{"compound": "the reaction (CH3)3CNH2* → (CH3)3CNH* + H* on Si-terminated tetragonal WSi2(112)", "method": "harmonic transition-state theory on optB88-vdW//rev-vdW-DF2", "remark": "the same calculation in rev-vdW-DF2 missed its lab check on barriers", "base-10 logarithm of the forward reaction rate constant in s⁻¹ at 200 °C": 4.4, "base-10 logarithm of the forward reaction rate constant in s⁻¹ at 300 °C": 5.9, "base-10 logarithm of the forward reaction rate constant in s⁻¹ at 400 °C": 7.0, "log₁₀(k_−1/s⁻¹), reverse step, per site with θ = 1 for each reacting adsorbate, T = 300 °C": -0.4, "base-10 logarithm of the reactive sticking coefficient at 300 °C": -0.1}
{"compound": "clean Cu(111)", "system": "RuO4 adsorbed on a full inhibitor layer of 2,2,6,6-tetramethyl-3,5-heptanedione (enol) (bound by Hthd → C11H19O2* + ½ H2; 1.3 per nm²), less one molecule per cell,, 1.48 nm² cell, gas at 10 Pa", "method": "transition-state theory on rev-vdW-DF2//r2SCAN+rVV10", "remark": "not checked against measurements; a better pose may have been missed; the inhibitors move aside, over an unknown barrier; with estimated vibrations", "log₁₀ of the equilibrium fractional surface coverage of the undissociated molecule at 250 °C, reactions excluded": 0.0}
{"compound": "C", "space_group": "Fd-3m", "system": "Pt on C's site, charge +2", "method": "r²SCAN", "separation between the platinum atom and each of its 4 nearest carbon atoms [angstrom]": 1.85, "spring constant along the Pt–C axis for each of the 4 nearest C atoms [eV/Å²]": 28.6}
{"compound": "ZrO2 (Pca2₁) doped with Ce at 6.25% of the cation sublattice", "system": "clamped to the polar phase's (111) plane at 0% biaxial strain, in its own lowest orientation, one quasi-random Zr30Ce2O64 cell", "method": "r2SCAN+rVV10", "Q_Bader(Ce), mean [e]": 2.41, "Q_Bader(Zr), mean [e]": 2.69, "Q_Bader(O), mean [e]": -1.34}